DFT results

With LAK on r2SCAN geometries, we obtain for an O atom (bonded to 1 In and 2 Ga; 3.92 Å from the defect) at interstitial H (charge -1; as a hydroxyl; nearest metals In at 2.7 Å, In at 2.8 Å, In at 2.8 Å, Ga at 2.8 Å and Ga at 2.9 Å) in amorphous InGaZnO4 of low density (4.75 g/cm³) (remark: such values missed their lab check; a learned potential made the glass; it may ionize in a larger cell; metals trap two of the electrons, and in HSE06 such forms are almost never as stable as charge +1; includes a lasting rearrangement of the glass) a quadrupole coupling C_Q of ¹⁷O of 4.65 MHz.